DFT results

Formula	Case	Method	Remark	Result
Pca2₁ ZrO<sub>2</sub> with In on 12.5% and Ta on 12.5% of the cation sites	stress-free, one quasi-random Zr24In4Ta4O64 cell, single domain, axis 1 the long one and 3 along the polarization as counted from fluorite	r2SCAN+rVV10	not checked against measurements	elastic constant C<sub>11</sub> 324 GPa; elastic constant C<sub>22</sub> 373 GPa; elastic constant C<sub>33</sub> 359 GPa; elastic constant C<sub>23</sub> 123 GPa; elastic constant C<sub>13</sub> 90 GPa; elastic constant C<sub>12</sub> 128 GPa
wurtzite GaN with Sc on 25% of the cation sites	(0001) film at -1% biaxial strain, one quasi-random Ga36Sc12N48 cell, single domain	r2SCAN+rVV10	not checked against measurements	elastic constant C<sub>11</sub> 312 GPa; elastic constant C<sub>12</sub> 152 GPa; elastic constant C<sub>13</sub> 125 GPa; elastic constant C<sub>33</sub> 292 GPa; elastic constant C<sub>44</sub> 77 GPa
wurtzite ZnO with Cd on 16.7% of the cation sites	stress-free, one quasi-random Zn40Cd8O48 cell, single domain	r2SCAN+rVV10	not checked against measurements	elastic constant C<sub>11</sub> 194 GPa; elastic constant C<sub>12</sub> 128 GPa; elastic constant C<sub>13</sub> 115 GPa; elastic constant C<sub>33</sub> 196 GPa; elastic constant C<sub>44</sub> 32 GPa
Ca-Ta co-doped wurtzite AlN with 33.3% Ca and 16.7% Ta on the cation sites	stress-free, one quasi-random Al24Ca16Ta8N48 cell, single domain	LDA	not checked against measurements	elastic constant C<sub>11</sub> 192 GPa; elastic constant C<sub>12</sub> 122 GPa; elastic constant C<sub>13</sub> 92 GPa; elastic constant C<sub>33</sub> 94 GPa; elastic constant C<sub>44</sub> 71 GPa
wurtzite GaN with Sc on 33.3% of the cation sites	(0001) film at -1% biaxial strain, one quasi-random Ga32Sc16N48 cell, single domain	LDA	not checked against measurements	elastic constant C<sub>11</sub> 296 GPa; elastic constant C<sub>12</sub> 155 GPa; elastic constant C<sub>13</sub> 135 GPa; elastic constant C<sub>33</sub> 258 GPa; elastic constant C<sub>44</sub> 70 GPa
wurtzite-type AlN containing 8.33 at.% substitutional phosphorus on an anion basis	stress-free, Al48P4N44 cell, single domain	r2SCAN	not checked against measurements	elastic constant C<sub>11</sub> 365 GPa; elastic constant C<sub>12</sub> 130 GPa; elastic constant C<sub>13</sub> 95 GPa; elastic constant C<sub>33</sub> 358 GPa; elastic constant C<sub>44</sub> 109 GPa
polar orthorhombic ZrO<sub>2</sub> (space group 29) with a cation-site Ge fraction of 6.25%	(001) film at 0% biaxial strain, one quasi-random Zr30Ge2O64 cell, single domain, axis 1 the long one and 3 along the polarization as counted from fluorite	r2SCAN+rVV10	not checked against measurements	elastic constant C<sub>11</sub> 310 GPa; elastic constant C<sub>22</sub> 373 GPa; elastic constant C<sub>33</sub> 382 GPa; elastic constant C<sub>23</sub> 131 GPa; elastic constant C<sub>13</sub> 96 GPa; elastic constant C<sub>12</sub> 120 GPa
wurtzite ZnO with Mg on 33.3% of the cation sites	(0001) film at +3% biaxial strain, one quasi-random Zn32Mg16O48 cell, single domain	LDA	not checked against measurements	elastic constant C<sub>11</sub> 204 GPa; elastic constant C<sub>12</sub> 115 GPa; elastic constant C<sub>13</sub> 110 GPa; elastic constant C<sub>33</sub> 125 GPa; elastic constant C<sub>44</sub> 51 GPa
GaN (wurtzite), Sc content 16.7% of cation sites	(0001) film at -3% biaxial strain, one quasi-random Ga40Sc8N48 cell, single domain	PBEsol	not checked against measurements	elastic constant C<sub>11</sub> 335 GPa; elastic constant C<sub>12</sub> 165 GPa; elastic constant C<sub>13</sub> 124 GPa; elastic constant C<sub>33</sub> 363 GPa; elastic constant C<sub>44</sub> 68 GPa
Pca2₁ HfO<sub>2</sub> with 6.25% Al on cation sites, compensated by vacancies on 1.56% of O sites	(111) film at 0% biaxial strain, one quasi-random Hf30Al2O63 cell, single domain, axis 1 the long one and 3 along the polarization as counted from fluorite	PBEsol	not checked against measurements	elastic constant C<sub>11</sub> 328 GPa; elastic constant C<sub>22</sub> 381 GPa; elastic constant C<sub>33</sub> 388 GPa; elastic constant C<sub>23</sub> 129 GPa; elastic constant C<sub>13</sub> 100 GPa; elastic constant C<sub>12</sub> 128 GPa
Sr-Hf co-doped wurtzite AlN with 8.33% Sr and 8.33% Hf on the cation sites	stress-free, one quasi-random Al40Sr4Hf4N48 cell, single domain	HSE06	not checked against measurements	elastic constant C<sub>11</sub> 317 GPa; elastic constant C<sub>12</sub> 134 GPa; elastic constant C<sub>13</sub> 113 GPa; elastic constant C<sub>33</sub> 293 GPa; elastic constant C<sub>44</sub> 96 GPa
GaN (wurtzite), B content 8.33% of cation sites	(0001) film at -3% biaxial strain, one quasi-random Ga44B4N48 cell, single domain	r2SCAN+rVV10	not checked against measurements	elastic constant C<sub>11</sub> 443 GPa; elastic constant C<sub>12</sub> 189 GPa; elastic constant C<sub>13</sub> 116 GPa; elastic constant C<sub>33</sub> 467 GPa; elastic constant C<sub>44</sub> 98 GPa